Simulation summary

formula, case, theory, remark, N(E_F) in cation plane 25 [per eV per cation]
a shorted capacitor of tetragonal (P4mm) PbTiO3 (001) between SrO-ended SrRuO3(001) electrodes, "25 cation planes thick, ending in TiO2, cubic perovskite SrRuO3 strained to fit the film, abrupt single-domain model, planes counted from the interface that the polarization points away from", r2SCAN+rVV10, not checked against measurements, 0.15